DFT results

formula & space group & system & method & remark & result \\
\hline
SrRh₂Zn₂(100) slab & I4/mmm, tetragonal & film 10.6 angstroms in thickness & r2SCAN+D3(BJ)-ATM & - & theoretical Eg 0.00 eV \\
Mo₃Ru₅ & P-6m2, hexagonal & iron dopant on a molybdenum site (site 2 of 2), dopant: Fe, 16.7% & DFT-r2SCAN & - & N(E) within ~0.4 eV of EF 0.936 states/eV per atom \\
CaTiF₆ & - & (001) film, thickness ≈ 8 Å, H substituted for the outermost F & rev-vdW-DF2 & - & conduction band minimum below the vacuum level 4.40 eV \\
NaAsS₂ & Cc, monoclinic & phosphorus dopant on a sulfur site (4-fold site), 1-in-16 replacement & SCAN & - & net spin magnetic moment per cell 1 μB; highest spin moment of any atom 0.273 μB \\
Co₂NiAl & P4/mmm, tetragonal & tin dopant on an aluminum site, 1-in-8 replacement & PET-OMat-S (machine-learned potential) & - & substitution energy E_sub 1.30 eV \\
Gd₃CuSnS₇ & P6₃, hexagonal & neutral vacancy on the gadolinium sublattice, 24 atoms per supercell, pure elements as reference & DFT-PBEsol & - & formation energy 8.04 eV \\
FeSO4 & Pmn21 & (100) surface, 8.9 Å film & DFT-PBEsol & not the ground state & conduction band minimum below the vacuum level 4.99 eV \\
GdPdSb(10-10) slab & P6₃mc, hexagonal & film 7.9 angstroms in thickness & DFT-r2SCAN & - & surface energy 1.24 J m⁻² \\
TiMo2Al & F-43m & (110) surface, 8.8 Å film & DFT-r2SCAN & - & average nearest-neighbor distance 2.628 Å; film thickness t from the outermost nuclear positions 6.819 Å; shortest nearest-neighbor distance 2.528 Å \\
BaPtGa(001) slab & P2₁3, cubic & film 3.4 angstroms in thickness & AM05 & doubtful & N(E) within ~0.2 eV of EF 0.752 states/eV per atom \\
WReSeS₃ & - & sheet & PET-OMat-S (machine-learned potential) & doubtful: the cell and its end members may not have kept one structure & enthalpy of mixing from the two-dimensional end members WReS₄ and WReSe₄ of the same structure type -5.557 meV atom⁻¹ \\
Pd₃Cu₇ & P-1, triclinic & - & r2SCAN+rVV10 & - & N(E) within ~0.4 eV of EF 0.339 states/eV per atom \\
Y₄PtZn₂Al(11-20) slab & R-3m, rhombohedral & film 5.0 angstroms in thickness & DFT (LDA) & - & N(E) within ~0.2 eV of EF 1.093 states/eV per atom \\
CoNi₂Se₄(010) slab & C2/m, monoclinic & film 9.0 angstroms in thickness & DFT-HSE06 & doubtful: it includes the strain energy of another functional's geometry & surface energy 0.40 J m⁻² \\
InAl₂N₃ & R3, rhombohedral & silicon dopant on an aluminum site (site 2 of 2), 1-in-8 replacement & DFT-HSE06 & - & theoretical widest band gap in the vicinity of the Fermi level 2.614 eV; theoretical E_LUMO − E_HOMO 0.000 eV \\
K2Ti2O5 & C2/m & (010) surface, 7.5 Å film & vdW-DF3-opt1 & - & ionisation energy 5.61 eV \\